Calculated properties

surface reaction BHOC(CH3)(CHC(CH3)(O))_ads → acac_ads + BH_ads on Ru(10-11), acac: acetylacetonate | RPBE//rev-vdW-DF2 (remark: not checked against measurements) | reaction energy at infinite separation of the adsorbed species -0.40 eV
the gas-phase abstraction MoI4 + SiH3 → MoI3 + SiH3I | ωB97X-D3(BJ) | S(products) − S(reactants) at 298 K and 1 bar 19.2 J/(mol K) | ΣZPE(products) − ΣZPE(reactants) 8.8 kJ mol⁻¹
monoclinic HfO2 [P21/c], Se on O's site, on the 4e site with 3 Hf + 1 O neighbours at a mean 2.19 Å | HSE06 | shortest Se–O separation, defect charge +6 1.72 Å | distance of the Se atom from the lattice site, charge +6 1.83 Å | shortest Se–O separation, defect charge +4 1.78 Å | distance of the Se atom from the lattice site, charge +4 1.85 Å | shortest Se–O separation, defect charge +2 1.99 Å | distance of the Se atom from the lattice site, charge +2 1.47 Å
Mo(110), with half a layer of O in threefold hollows (2×1), C atom (bonded to 3 H and N; one of 6 alike) of intact adsorbed ZrCp(NMe2)3, coverage 0.89 per nm² | PBEsol ΔSCF on r2SCAN+rVV10 geometries (remark: not checked against measurements; at best metastable, as a reacted form is lower) | C 1s binding energy plus the adsorbate-free surface's work function, minus the 1s binding energy of C bonded to 3 H and N in gas-phase ZrCp(NMe2)3 -0.31 eV
amorphous In-Ga-Zn oxide (In:Ga:Zn = 1:4:1), O atom (neighbours Ga at 1.87 Å (which has 4 O), Ga at 1.92 Å (4 O), Ga at 2.12 Å (5 O); 3.95 Å from the defect) at an O vacancy (charge +2; the missing O was bonded to 1 In and 2 Ga; nearest metals Ga at 2.4 Å, In at 2.5 Å, Ga at 2.9 Å, Ga at 2.9 Å and Ga at 3.3 Å) | r2SCAN (remark: not checked against measurements; a learned potential made the glass; without the cell's charged background, about 0.2 eV higher per unit of positive charge; with the core hole its sign may differ) | O 1s binding energy shift in the initial-state approximation, relative to the O mean in the pristine film 0.37 eV | O 1s binding energy shift without final-state effects, relative to the same atom in the absence of the defect 0.91 eV
non-crystalline In–Ga–Zn oxide with [In]:[Ga]:[Zn] = 3:1:2, Ga atom (bonded to 5 O; 3.29 Å from the defect) at an O vacancy holding one H (charge -1; as H on metal; the missing O was bonded to 3 In and 1 Zn; nearest metals In at 1.7 Å, In at 2.1 Å, In at 2.5 Å, In at 2.7 Å and Zn at 3.7 Å) | LAK on r2SCAN geometries (remark: such values missed their lab check; a learned potential made the glass; it may ionize in a larger cell; metals trap two of the electrons, and in HSE06 such forms are almost never as stable as charge +1) | ⁷¹Ga quadrupole coupling C_Q (eQV_zz/h) 10.8 MHz
bare (001) face of TiSi2 in the C54 structure (Strukturbericht notation), reaction Hf(NMe2)4 → C8H23HfN4* + H* (by C-H scission; Hf(NMe2)4 = tetrakis(dimethylamido)hafnium) at a full inhibitor layer of aniline (bound by aniline → C6H6N* + H*; 4.5 per nm²), less one molecule per cell,, 1.57 nm² cell | optB88-vdW//r2SCAN+rVV10 (remark: not checked against measurements; other bonds change too; the inhibitors move aside, over an unknown barrier; the slab has a lower form) | TS energy relative to separated reactants 0.94 eV | reaction barrier from the adsorbed state 2.14 eV | transition-state destabilization by the inhibitor (positive if raised), inhibited minus uninhibited surface at their respective best sites 3.24 eV | final-state energy with products adsorbed, relative to reactants at infinite separation 0.40 eV
β-Si3N4(0001) surface with 6.0 NH2/nm² and 6.0 NH/nm², reaction N-MoCl4* + NH3 + NH3 → N-MoCl3(NH2)* + NH3·HCl (co-reactant's ligand exchange; following N-H* + MoCl5 → N-MoCl4* + HCl; the grafted Mo is bonded to one N of the surface; one surface proton has also moved), 1.50 nm² cell | HSE06-D3(BJ)//r2SCAN+rVV10 (remark: r2SCAN+rVV10 missed its lab check on barriers; the saddle may be that of another motion) | energy barrier measured from the adsorbed state 0.94 eV | transition state energy with respect to the isolated reactants -0.32 eV | reverse activation barrier with an intermediate as starting state 0.52 eV